Formula; System; Theory; Remark; Formation energy relative to H2O(g) and H2(g) [eV]
atomic O adsorbed on Ru(10-15) precovered with 1.8 acac per nm²; 1.69 nm² cell, acac: acetylacetonate; RPBE//rev-vdW-DF2; the same calculation in rev-vdW-DF2 missed its lab check on clean surfaces; -0.64